{"compound": "gaseous Pd(PF3)3", "system": "name: tris(trifluorophosphine)palladium", "method": "binary-encounter-Bethe (BEB) theory on G0W0 levels//ωB97X-D3(BJ)", "remark": "not checked against measurements", "total ionisation cross section σ_ion for 70 eV electrons [Å²]": 22.5, "total ionisation cross section σ_ion for 100 eV electrons [Å²]": 23.7, "total ionisation cross section σ_ion for 200 eV electrons [Å²]": 21.2, "total ionisation cross section σ_ion for 500 eV electrons [Å²]": 13.7, "total ionisation cross section σ_ion for 1000 eV electrons [Å²]": 8.69}